Simulation summary

Formula  Space group  Theory  Remark  Result  experiment
Cs₃Au₃SbAs  No. 11  r²SCAN+rVV10  -  formation energy -0.57 eV per atom  -
CsCdSb2  I4/mmm  the learned potential PET-MAD, at its own relaxed structure and not DFT's  -  V0 (MLIP-relaxed structure) 37.11 Å³ per atom; formation energy from a machine learning potential at its own optimized geometries -0.337 eV per atom; ΔE_MLIP vs. competing phases (all phases MLIP-relaxed) 75 meV per atom  -
K₃Mg₂PbBi₃  No. 13  r²SCAN+rVV10  -  formation energy -0.49 eV per atom  -
LiGdScAl  No. 216  DFT (r2SCAN)  -  volume per atom 22.5 Å³ per atom  -
Ca₄La₂Co₉Ni₄Sb  No. 140  DFT (r2SCAN)  -  magnetic moment 0.84 Bohr magnetons per atom  -
MgPd₂Ag  No. 139  DFT (r2SCAN)  -  formation energy -0.44 eV per atom  -
perovskite potassium metatantalate  -  DFT (r2SCAN)  -  ρ_calc 7.01 g/cm³; energy relative to competing phases -97 meV per atom; cohesion energy 6.39 eV per atom  density 7.022 g/cm³ (cubic perovskite, calculated from crystal structure)
Co₂NiGa martensite  -  DFT (r2SCAN)  -  largest atomic magnetic moment 1.86 μB; magnetisation μ0M 1.00 T; spin polarization ratio at the Fermi energy (absolute value) 57 %; lowest energy among non-FM spin configurations, referenced to FM 46 meV per magnetic atom  -
UGeSe  No. 139  DFT (r2SCAN)  -  largest atomic magnetic moment 2.22 μB; magnetisation μ0M 0.00 T; spin polarization ratio at the Fermi energy (absolute value) 0.0 %; lowest energy among non-FM spin configurations, referenced to FM -7 meV per magnetic atom  ordered moment 0.3 μB (UGeTe type, for U)
Si₂O₃(SO₄)  No. 5  hybrid DFT (HSE06)  -  calculated energy gap 7.41 eV  -
LiBaAuC₄  No. 5  DD-r²SCANH with spin-orbit coupling  -  smallest vertical gap relative to the band gap Eg, both from DD-r2SCANH 0.07 eV  -
BaBi₂O₆  No. 162  rev-vdW-DF2  -  magnetic moment 0.00 Bohr magnetons per atom  -
Zr₂TiCl₆  No. 8  r²SCAN+rVV10  the magnetic order is undecided  magnetic moment 0.00 Bohr magnetons per atom  -
Th₂Ge  No. 140  DFT (r2SCAN)  -  rigidity modulus 43 GPa; Young's modulus E 111 GPa  -
TaMoO₄  No. 109  hybrid DFT (HSE06)  -  volume per atom 11.8 Å³ per atom  -
Co₂MnS₆  No. 14  DFT (PBE)  -  magnetic moment 0.11 Bohr magnetons per atom  -
Nb₉O₁₈I₁₀  No. 2  r²SCAN+rVV10  -  magnetic moment 0.00 Bohr magnetons per atom  -
K2WMoO6  C2/m  r²SCAN+U  -  largest atomic magnetic moment 1.61 μB; magnetisation μ0M 0.09 T; lowest energy among non-FM spin configurations, referenced to FM 74.2 meV per magnetic atom  -
Ti₂NbMo₂Sb₄  No. 12  DFT (r2SCAN)  -  formation energy -0.29 eV per atom  -
MoPt2  Immm  DFT (PBE)  -  formation energy -0.37 eV per atom  -
SmPdTl  No. 189  DFT (PBE)  -  ρ_calc 10.87 g/cm³; electronic DOS g(EF) 0.90 per eV per atom  -
rhodium(VI) oxide (RhO₃)  No. 167  DFT (r2SCAN)  -  volume per atom 10.2 Å³ per atom  -
Cs₂HgF₄  No. 139  r²SCAN+rVV10  -  formation energy -2.46 eV per atom  -
Cs₂AgSb  No. 63  HSEsol  -  formation energy -0.45 eV per atom  -